DFT results

crystal  symmetry  case  functional  remark  result
SrCdW2O8  I-4  -  LC-ωPBE  -  computed minimum direct band gap 10.24 eV
LaRh2P (lanthanum rhodium phosphide)  Cmmm  -  MS0  -  DOS within ~0.2 eV of EF 0.410 states/eV per atom
Li3SbO4  I4/mmm  -  PBEsol  -  bulk modulus B 93 GPa
Ge5Se7  C2/m  +1% uniaxial strain along [100]  r²SCAN  doubtful  DOS within ~0.4 eV of EF 0.250 states/eV per atom